Calculated properties

| compound | symmetry | system | method | result |
|---|---|---|---|---|
| C<sub>14</sub>H<sub>18</sub>BrNO<sub>3</sub>S | P-1, triclinic | - | r2SCAN+rVV10 | electron occupation of the 2p subshell per carbon atom 2.9; band center ε_2p − E<sub>VBM</sub> of occupied C states -4.44 eV; electron occupation of the 1s subshell per hydrogen atom 0.7; band center ε_1s − E<sub>VBM</sub> of occupied H states -4.87 eV; electron occupation of the 2p subshell per oxygen atom 4.6; band center ε_2p − E<sub>VBM</sub> of occupied O states -3.53 eV |
| YAgZn<sub>10</sub> | Pmmm, orthorhombic | - | r²SCAN | R at λ = 450 nm 65 %; R at λ = 550 nm 63 %; R at λ = 633 nm 60 %; R at λ = 650 nm 59 % |
| LiCdZnF<sub>6</sub> | P4<sub>2</sub>nm, tetragonal | - | r²SCAN | ρ × λ (worst axis) 572 ×10⁻¹⁶ Ω m²; spin polarisation of the current -100 % |
| Sr<sub>3</sub>Pt<sub>3</sub>In | C2/m, monoclinic | - | r²SCAN | DOS at E<sub>F</sub> 0.36 per eV per atom |
| LaRhIr2 | R-3m | - | r²SCAN | absorption cross section per particle volume (C<sub>abs</sub>/V) for a small sphere immersed in water, 400 to 700 nm 12 μm²/μm³; absorption cross section per particle volume (C<sub>abs</sub>/V) for a small sphere immersed in water, 700 to 1350 nm 3.1 μm²/μm³ |
| Zr<sub>5</sub>PdZn<sub>4</sub> | P4/mmm, tetragonal | - | r²SCAN | interband ε<sub>2</sub> at 0.5 eV 49; interband ε<sub>2</sub> at 0.75 eV 52; interband ε<sub>2</sub> at 1 eV 39; interband ε<sub>2</sub> at 1.25 eV 31; interband ε<sub>2</sub> at 1.5 eV 26; interband ε<sub>2</sub> at 2 eV 24 |
| Fe<sub>5</sub>Al | C2/m, monoclinic | - | r²SCAN | magnetization 2.01 T; spin polarization at the Fermi level -20 % |
| PrB4 | P4/mbm | - | r²SCAN | absorption cross section per particle volume (C<sub>abs</sub>/V) for a small sphere immersed in water, 400 to 700 nm 19 μm²/μm³; absorption cross section per particle volume (C<sub>abs</sub>/V) for a small sphere immersed in water, 700 to 1350 nm 9.0 μm²/μm³ |
| RbLiPa2S5 | I4/mcm | - | r²SCAN | E<sub>form</sub> -1.84 eV per atom |
| Fe<sub>3</sub>Ni<sub>3</sub>Ir<sub>2</sub> | Immm, orthorhombic | - | r²SCAN | net magnetization 0.00 μB/atom |
| PdCuAg | Cmcm, orthorhombic | - | r²SCAN | interband ε<sub>2</sub> at 3 eV 9.8; interband ε<sub>2</sub> at 5 eV 4.7 |
| L21 Au<sub>2</sub>HfIn | - | - | r²SCAN | real dielectric function ε<sub>1</sub>(633 nm) -8.8; ε″(633 nm) 25 |
| IrPdSi | Pnma, orthorhombic | 193Ir Mössbauer spectrum | r²SCAN | iridium isomer shift referenced to metallic iridium -0.38 mm/s |
| Ba<sub>2</sub>LaGaTe<sub>5</sub> | Cmc2<sub>1</sub>, orthorhombic | - | r2SCAN+rVV10 | magnitude of the Ga quadrupole coupling constant 17.1 MHz; highest NQR transition frequency for Ga 8.55 MHz |
| Tl3MnCl5 | I4/mcm | - | r2SCAN+U+rVV10 | average electron effective mass 1.10 mₑ |
| C<sub>12</sub>H<sub>32</sub>Cl<sub>2</sub>MgN<sub>4</sub>O<sub>6</sub> | P-1, triclinic | - | r2SCAN+rVV10 | stiffness matrix element C<sub>24</sub> 5.0 GPa; stiffness matrix element C<sub>25</sub> 1.7 GPa; stiffness matrix element C<sub>26</sub> 1.3 GPa; stiffness matrix element C<sub>34</sub> -4.4 GPa; stiffness matrix element C<sub>35</sub> -0.7 GPa; stiffness matrix element C<sub>36</sub> 1.2 GPa |